formula & symmetry & case & theory & remark & highest-frequency Γ mode without LO–TO splitting [cm-1] \\
\hline
NOClF$_{4}$ & I4cm & at 1.5 GPa & HSE06+D3 & without LO-TO splitting & 2443 \\
HfTi2InC & P4/mmm & - & SOGGA & without LO-TO splitting & 650 \\